Calculated properties

| Formula | Symmetry | Functional | Longitudinal sound speed in the polycrystalline material [km/s] | Isotropic aggregate VS [km/s] | Debye temperature ΘD from the average sound velocity [K] |
|---|---|---|---|---|---|
| La3RuSi | Pm-3m | PET-OMAD-S (machine-learned potential) | 3.406 | 1.420 | 153.2 |